Calculations on the reaction MoCl5 → MoCl4* + Cl* at a full inhibitor layer of benzaldehyde (bound by benzaldehyde → C7H5O* + ½ H2; 2.0 per nm²) on bare Mo(110) (1.54 nm² cell, gas at 10 Pa) with transition-state theory on rev-vdW-DF2//r2SCAN+rVV10 (remark: not checked against measurements; an upper limit; the inhibitors move aside, over an unknown barrier; with estimated vibrations) yield a decadic logarithm of the reaction probability per incident molecule at 400 °C of 0.0.
Calculations on the gas-phase reaction WCl5 + Si(OH)(CH3)(OSiH3)2 → W(OSi(CH3)(OSiH3)2)Cl4 + HCl (second reactant: a molecular model of a silanol beside a methyl; surface modeled: a low-k organosilicate) with transition-state theory with Eckart tunneling on ωB97M-V//ωB97X-D3(BJ) (remark: not checked against measurements; overstated, as the saddle lies below the reactants; strong spin-orbit coupling is left out) yield a base-10 logarithm of the high-pressure-limit probability of reaction per collision at 100 °C of -4.4, a base-10 logarithm of the high-pressure-limit probability of reaction per collision at 200 °C of -5.0, a base-10 logarithm of the high-pressure-limit probability of reaction per collision at 300 °C of -5.3 and a base-10 logarithm of the high-pressure-limit probability of reaction per collision at 400 °C of -5.6.
With transition-state theory with Eckart tunneling on ωB97M-V//ωB97X-D3(BJ), we obtain for the gas-phase ligand exchange Ni(CH2CHCH2)Cp + SiH2Cl2 → NiCpCl + SiH2ClCH2CHCH2 (remark: not checked against measurements; needs a change of spin, so may be far slower) a triplet-channel log_10(reaction probability per collision) at 100 °C and p → ∞ of -16.5, a triplet-channel log_10(reaction probability per collision) at 200 °C and p → ∞ of -14.1, a triplet-channel log_10(reaction probability per collision) at 300 °C and p → ∞ of -12.5 and a triplet-channel log_10(reaction probability per collision) at 400 °C and p → ∞ of -11.4.
Calculations on the reaction O-H* + AlMe2(OiPr) → O-AlMe2* + iPrOH (AlMe2(OiPr) = isopropoxodimethylaluminium) on a-SiO2 slab with 4.1 surface OH per nm² (1.45 nm² supercell, gas pressure 10 Pa) with transition-state theory on rev-vdW-DF2//r2SCAN+rVV10 (remark: this method missed its lab check on sticking probabilities; an upper limit; no saddle was found; one patch of a glass that a learned potential made; the slab has a lower form) yield a decadic logarithm of the reaction probability per incident molecule at 250 °C of 0.0.
Calculations on gas-phase ligand exchange between MoOF4 and SiH2Cl2 to form MoOClF3 and SiH2ClF with transition-state theory with Eckart tunneling on ωB97M-V//ωB97X-D3(BJ) (remark: not checked against measurements) yield a base-10 logarithm of the high-pressure-limit probability of reaction per collision at 100 °C of -12.2, a base-10 logarithm of the high-pressure-limit probability of reaction per collision at 200 °C of -10.7, a base-10 logarithm of the high-pressure-limit probability of reaction per collision at 300 °C of -9.7 and a base-10 logarithm of the high-pressure-limit probability of reaction per collision at 400 °C of -9.0.
With transition-state theory on r2SCAN+rVV10, we obtain for the reaction HfCpCl3 → Hf(C5H5)Cl2* + Cl* (HfCpCl3 = trichloro(cyclopentadienyl)hafnium) on bare W(110) (1.13 nm² cell, gas at 10 Pa) (remark: this method missed its lab check on sticking probabilities; an upper limit; no saddle was found) a decadic logarithm of the reaction probability per incident molecule at 250 °C of 0.0.
With transition-state theory with Eckart tunneling on ωB97M-V//ωB97X-D3(BJ), we obtain for the gas-phase reaction between TiBr4 and SiCl2 yielding the insertion product Ti(SiBrCl2)Br3 (remark: this method missed its lab check on rates; part of the path wasn't followed, so the barrier may be higher; may be far slower at low pressure) a base-10 logarithm of the high-pressure-limit probability of reaction per collision at 100 °C of -9.1, a base-10 logarithm of the high-pressure-limit probability of reaction per collision at 200 °C of -8.2, a base-10 logarithm of the high-pressure-limit probability of reaction per collision at 300 °C of -7.7 and a base-10 logarithm of the high-pressure-limit probability of reaction per collision at 400 °C of -7.2.
With transition-state theory with Eckart tunneling on ωB97M-V//ωB97X-D3(BJ), we obtain for the gas-phase abstraction Ir(MeCp)(chd) + NH2 → Ir(cyclo[C(CH2)CHCHCHCH])(chd) + NH3 (chd: 1,3-cyclohexadiene) (remark: not checked against measurements) a base-10 logarithm of the high-pressure-limit probability of reaction per collision at 100 °C of -7.9, a base-10 logarithm of the high-pressure-limit probability of reaction per collision at 200 °C of -7.4, a base-10 logarithm of the high-pressure-limit probability of reaction per collision at 300 °C of -7.0 and a base-10 logarithm of the high-pressure-limit probability of reaction per collision at 400 °C of -6.6.
Calculations on the reaction O-H* + Hf(NMe2)4 → O-Hf(NMe2)3* + HNMe2 (Hf(NMe2)4 = tetrakis(dimethylamido)hafnium) at a full inhibitor layer of butanethiol (bound by BuSH + OH* → C4H9S* + H2O; 3.1 per nm²), less one molecule per cell, on a-Ta2O5 slab with 4.7 surface OH per nm² (1.27 nm² supercell, gas pressure 10 Pa) with transition-state theory on r2SCAN+rVV10 (remark: not checked against measurements; an upper limit; one patch of a glass that a learned potential made; the slab has a lower form; with estimated vibrations) yield a decadic logarithm of the reaction probability per incident molecule at 250 °C of 0.0.
With transition-state theory with Eckart tunneling on ωB97M-V//ωB97X-D3(BJ), we obtain for the gas-phase protolysis Mo(CH2CHCH2)Cp(CO)2 + HCl → MoCpCl(CO)2 + CH3CHCH2 (remark: this method missed its lab check on rates) a base-10 logarithm of the high-pressure-limit probability of reaction per collision at 100 °C of -15.9, a base-10 logarithm of the high-pressure-limit probability of reaction per collision at 200 °C of -13.4, a base-10 logarithm of the high-pressure-limit probability of reaction per collision at 300 °C of -11.8 and a base-10 logarithm of the high-pressure-limit probability of reaction per collision at 400 °C of -10.7.
Calculations on the reaction [C4H9S]* + Ru(EtCp)2 → EtCp* + [C4H9S]Ru(EtCp) (Ru(EtCp)2 = bis(ethylcyclopentadienyl)ruthenium) at a full inhibitor layer of butanethiol (bound by BuSH + OH* → C4H9S* + H2O; 3.0 per nm²) on hydroxylated m-ZrO2(-111) with 4.5 × 10¹⁴ bridging OH/cm² (1.33 nm² supercell, gas pressure 10 Pa) with transition-state theory on r2SCAN+rVV10 (remark: not checked against measurements; no saddle was found; the products lie above the transition state; with estimated vibrations) yield a decadic logarithm of the reaction probability per incident molecule at 250 °C of -29.4.
Calculations on the reaction O-H* + Hf(NMe2)4 → O-Hf(NMe2)3* + HNMe2 (Hf(NMe2)4 = tetrakis(dimethylamido)hafnium) at a full inhibitor layer of butanethiol (bound by BuSH + OH* → C4H9S* + H2O; 3.3 per nm²) on a-HfO2 slab with 6.7 surface OH per nm² (1.19 nm² supercell, gas pressure 10 Pa) with transition-state theory on HSE06-D3(BJ)//r2SCAN+rVV10 (remark: not checked against measurements; no saddle was found; one patch of a glass that a learned potential made; the products lie above the transition state; with estimated vibrations) yield a decadic logarithm of the reaction probability per incident molecule at 250 °C of -7.5.
With transition-state theory on r2SCAN+rVV10, we obtain for the reaction [C5H7O2]* + Ru(tmm)(CO)3 → [C5H7O2]Ru(tmm)(CO)2* + CO (Ru(tmm)(CO)3 = tricarbonyl(trimethylenemethane)ruthenium) at a full inhibitor layer of acetylacetone (enol) (bound by Hacac → C5H7O2* + ½ H2; 3.4 per nm²), less one molecule per cell, on bare TiN(100) (1.78 nm² cell, gas at 10 Pa) (remark: not checked against measurements; a structure isn't fully relaxed; from a constrained structure, not a true saddle; with estimated vibrations) a decadic logarithm of the reaction probability per incident molecule at 250 °C of -25.5.
With transition-state theory with Eckart tunneling on ωB97M-V//ωB97X-D3(BJ), we obtain for the gas-phase protolysis MoH2Cp2 + CH3OH → MoH(CH3O)Cp2 + H2 (remark: this method missed its lab check on rates) a base-10 logarithm of the high-pressure-limit probability of reaction per collision at 100 °C of -35.7, a base-10 logarithm of the high-pressure-limit probability of reaction per collision at 200 °C of -29.3, a base-10 logarithm of the high-pressure-limit probability of reaction per collision at 300 °C of -25.1 and a base-10 logarithm of the high-pressure-limit probability of reaction per collision at 400 °C of -22.0.
Calculations on the reaction N-H* + Hf(OtBu)4 → N-Hf(OtBu)3* + tBuOH (Hf(OtBu)4 = tetrakis(tert-butoxo)hafnium) at a full inhibitor layer of acetic acid (bound by AcOH + NH2* → C2H3O2* + NH3; 4.3 per nm²) on a-Si3N4 slab terminated by NH2 (4.3 nm⁻²) and NH (4.3 nm⁻²) (1.16 nm² supercell, gas pressure 10 Pa) with transition-state theory on r2SCAN+rVV10 (remark: not checked against measurements; from a constrained structure, not a true saddle; its edge-sharing tetrahedra may be unusually reactive; one patch of a glass that a learned potential made; the slab has a lower form; with estimated vibrations) yield a decadic logarithm of the reaction probability per incident molecule at 250 °C of -25.8.
Calculations on the gas-phase reaction between MoO2Br2 and NH3 yielding the addition product MoO(NH2)(OH)Br2 with transition-state theory with Eckart tunneling on ωB97M-V//ωB97X-D3(BJ) (remark: not checked against measurements; may be far slower at low pressure) yield a base-10 logarithm of the high-pressure-limit probability of reaction per collision at 100 °C of -18.4, a base-10 logarithm of the high-pressure-limit probability of reaction per collision at 200 °C of -15.6, a base-10 logarithm of the high-pressure-limit probability of reaction per collision at 300 °C of -13.6 and a base-10 logarithm of the high-pressure-limit probability of reaction per collision at 400 °C of -12.2.
With transition-state theory with Eckart tunneling on ωB97M-V//ωB97X-D3(BJ), we obtain for the gas-phase abstraction Rh(acac)(cod) + H → Rh(CH3C(O)CHC(CH2)O)(cod) + H2 (acac: acetylacetonate, cod: 1,5-cyclooctadiene) (remark: not checked against measurements) a base-10 logarithm of the high-pressure-limit probability of reaction per collision at 100 °C of -6.1, a base-10 logarithm of the high-pressure-limit probability of reaction per collision at 200 °C of -5.4, a base-10 logarithm of the high-pressure-limit probability of reaction per collision at 300 °C of -4.8 and a base-10 logarithm of the high-pressure-limit probability of reaction per collision at 400 °C of -4.4.
With transition-state theory with Eckart tunneling on ωB97M-V//ωB97X-D3(BJ), we obtain for the gas-phase oxidative addition of CH3OH to RhCl(PF3)2 to form RhH(CH3O)Cl(PF3)2 (remark: this method missed its lab check on rates; may be far slower at low pressure) a base-10 logarithm of the high-pressure-limit probability of reaction per collision at 100 °C of -15.8, a base-10 logarithm of the high-pressure-limit probability of reaction per collision at 200 °C of -13.6, a base-10 logarithm of the high-pressure-limit probability of reaction per collision at 300 °C of -12.2 and a base-10 logarithm of the high-pressure-limit probability of reaction per collision at 400 °C of -11.1.
With transition-state theory with Eckart tunneling on ωB97M-V//ωB97X-D3(BJ), we obtain for the gas-phase protolysis WCl6 + HCOOH → W(HCOO)Cl5 + HCl (remark: this method missed its lab check on rates; part of the path wasn't followed, so the barrier may be higher) a base-10 logarithm of the high-pressure-limit probability of reaction per collision at 100 °C of -16.7, a base-10 logarithm of the high-pressure-limit probability of reaction per collision at 200 °C of -14.2, a base-10 logarithm of the high-pressure-limit probability of reaction per collision at 300 °C of -12.5 and a base-10 logarithm of the high-pressure-limit probability of reaction per collision at 400 °C of -11.3.
With transition-state theory on optB88-vdW//r2SCAN+rVV10, we obtain for the reaction C5HF6O2* + H2O → Hhfac + OH* at a full inhibitor layer of hexafluoroacetylacetone (enol) (bound by Hhfac → C5HO2F6* + ½ H2; 2.7 per nm²) on clean Cu(111) (1.48 nm² supercell, gas pressure 10 Pa) (remark: r2SCAN+rVV10 missed its lab check on layers' densities and losses) a decadic logarithm of the reaction probability per incident molecule at 250 °C of -10.4.
With transition-state theory with Eckart tunneling on ωB97M-V//ωB97X-D3(BJ), we obtain for the gas-phase reaction MoOCl4 + Si(OH)(CH3)(OSiH3)2 → MoO(OSi(CH3)(OSiH3)2)Cl3 + HCl (second reactant: a molecular model of a silanol beside a methyl; surface modeled: a low-k organosilicate) (remark: not checked against measurements) a base-10 logarithm of the high-pressure-limit probability of reaction per collision at 100 °C of -7.2, a base-10 logarithm of the high-pressure-limit probability of reaction per collision at 200 °C of -7.2, a base-10 logarithm of the high-pressure-limit probability of reaction per collision at 300 °C of -7.2 and a base-10 logarithm of the high-pressure-limit probability of reaction per collision at 400 °C of -7.2.
Calculations on the gas-phase protolysis Zn(C2H5)2 + HN(CH3)2 → Zn(N(CH3)2)(C2H5) + C2H6 with transition-state theory with Eckart tunneling on ωB97M-V//ωB97X-D3(BJ) (remark: this method missed its lab check on rates) yield a base-10 logarithm of the high-pressure-limit probability of reaction per collision at 100 °C of -17.7, a base-10 logarithm of the high-pressure-limit probability of reaction per collision at 200 °C of -15.4, a base-10 logarithm of the high-pressure-limit probability of reaction per collision at 300 °C of -13.7 and a base-10 logarithm of the high-pressure-limit probability of reaction per collision at 400 °C of -12.5.
With transition-state theory with Eckart tunneling on ωB97M-V//ωB97X-D3(BJ), we obtain for the gas-phase abstraction Ni(tmeda)Cl2 + H → Ni(CH3N(CH3)CH2CHN(CH3)CH3)Cl2 + H2 (tmeda: tetramethylethylenediamine) (remark: not checked against measurements; spin-contaminated) a base-10 logarithm of the high-pressure-limit probability of reaction per collision at 100 °C of -11.4, a base-10 logarithm of the high-pressure-limit probability of reaction per collision at 200 °C of -9.3, a base-10 logarithm of the high-pressure-limit probability of reaction per collision at 300 °C of -8.0 and a base-10 logarithm of the high-pressure-limit probability of reaction per collision at 400 °C of -7.0.
Calculations on the gas-phase reaction MoOCl4 + SiH(OSiH3)3 → MoH(OSi(OSiH3)3)Cl4 (second reactant: a molecular model of a hydride; surface modeled: silica) with transition-state theory with Eckart tunneling on ωB97M-V//ωB97X-D3(BJ) (remark: not checked against measurements) yield a base-10 logarithm of the high-pressure-limit probability of reaction per collision at 100 °C of -18.9, a base-10 logarithm of the high-pressure-limit probability of reaction per collision at 200 °C of -16.3, a base-10 logarithm of the high-pressure-limit probability of reaction per collision at 300 °C of -14.6 and a base-10 logarithm of the high-pressure-limit probability of reaction per collision at 400 °C of -13.4.
Calculations on the reaction Mo(C6H6)2 → C12H11Mo* + H* (by C-H scission) on clean Co(0001) (0.84 nm² supercell, gas pressure 10 Pa) with transition-state theory on r2SCAN+rVV10 (remark: this method missed its lab check on sticking probabilities; a higher saddle may lie on the way; a structure isn't fully relaxed; crowded by its periodic images) yield a decadic logarithm of the reaction probability per incident molecule at 250 °C of 0.0.
Calculations on the gas-phase silylation AlH(CH3)2 + Si2H6 → AlH(SiH3)(CH3) + SiH3CH3 with transition-state theory with Eckart tunneling on ωB97M-V//ωB97X-D3(BJ) (remark: not checked against measurements) yield a base-10 logarithm of the high-pressure-limit probability of reaction per collision at 100 °C of -24.8, a base-10 logarithm of the high-pressure-limit probability of reaction per collision at 200 °C of -20.8, a base-10 logarithm of the high-pressure-limit probability of reaction per collision at 300 °C of -18.2 and a base-10 logarithm of the high-pressure-limit probability of reaction per collision at 400 °C of -16.3.
Calculations on the reaction PCl3 → PCl2* + Cl* on bare Si0.5Ge0.5(100), with buckled dimers (p(2×2)) (1.22 nm² cell, gas at 10 Pa) with transition-state theory on HSE06-D3(BJ)//r2SCAN+rVV10 (remark: r2SCAN+rVV10 missed its lab check on sticking probabilities; an upper limit; no saddle was found; one random arrangement of the alloy) yield a decadic logarithm of the reaction probability per incident molecule at 250 °C of 0.0.
Calculations on the gas-phase oxidative addition of N2H4 to RhCl(CO) to form Rh(NH2)2Cl(CO) with transition-state theory with Eckart tunneling on ωB97M-V//ωB97X-D3(BJ) (remark: this method missed its lab check on rates; part of the path wasn't followed, so the barrier may be higher; needs a change of spin, so may be far slower; a far lower saddle may exist; may be far slower at low pressure; another path may be far faster) yield a triplet-channel log_10(reaction probability per collision) at 100 °C and p → ∞ of -14.4, a triplet-channel log_10(reaction probability per collision) at 200 °C and p → ∞ of -12.2, a triplet-channel log_10(reaction probability per collision) at 300 °C and p → ∞ of -10.8 and a triplet-channel log_10(reaction probability per collision) at 400 °C and p → ∞ of -9.8.
With transition-state theory on optB88-vdW//r2SCAN+rVV10, we obtain for the reaction N-H* + Hf(NO3)4 → N-Hf(NO3)3* + HNO3 on AlN(0001), with NH2 on three in four of the top Al atoms and NH3 on the rest (1.00 nm² cell, gas at 10 Pa) (remark: r2SCAN+rVV10 missed its lab check on sticking probabilities; a higher saddle may lie on the way; an upper limit; the polar slab has an unscreened field) a decadic logarithm of the reaction probability per incident molecule at 250 °C of -15.2.
With transition-state theory with Eckart tunneling on ωB97M-V//ωB97X-D3(BJ), we obtain for gas-phase abstraction from TiF4 by SiCl3 to form TiF3 and SiCl3F (remark: not checked against measurements) a base-10 logarithm of the high-pressure-limit probability of reaction per collision at 100 °C of -9.5, a base-10 logarithm of the high-pressure-limit probability of reaction per collision at 200 °C of -8.5, a base-10 logarithm of the high-pressure-limit probability of reaction per collision at 300 °C of -7.9 and a base-10 logarithm of the high-pressure-limit probability of reaction per collision at 400 °C of -7.4.
With transition-state theory on rev-vdW-DF2//r2SCAN+rVV10, we obtain for the reaction [C3H4F3S]* + MoCl5 → Cl* + [C3H4F3S]MoCl4 at a full inhibitor layer of CF3C2H4SH (bound by CF3C2H4SH + OH* → C3H4SF3* + H2O; 2.7 per nm²) on a-Al2O3 slab with 7.2 surface OH per nm² (1.11 nm² supercell, gas pressure 10 Pa) (remark: not checked against measurements; no saddle was found; one patch of a glass that a learned potential made; the products lie above the transition state; the slab has a lower form; with estimated vibrations) a decadic logarithm of the reaction probability per incident molecule at 400 °C of 0.0.
Calculations on gas-phase abstraction from SiH2Cl2 by SiH3 to form SiH2Cl and SiH3Cl with transition-state theory with Eckart tunneling on ωB97M-V//ωB97X-D3(BJ) yield a base-10 logarithm of the high-pressure-limit probability of reaction per collision at 100 °C of -14.6, a base-10 logarithm of the high-pressure-limit probability of reaction per collision at 200 °C of -12.3, a base-10 logarithm of the high-pressure-limit probability of reaction per collision at 300 °C of -10.9 and a base-10 logarithm of the high-pressure-limit probability of reaction per collision at 400 °C of -9.8.